Calculated properties

formula	case	theory	QTAIM atomic charge of In in the ground state [e]
β-gallium(III) oxide	indium–tin complex (In$_\text{Ga}$–Sn$_\text{Ga}$), charge +1, on the Ga site with 6 O at 1.94 to 2.07 Å, atom: In with 6 O at 2.06 to 2.23 Å, part of the defect	r²SCAN	1.97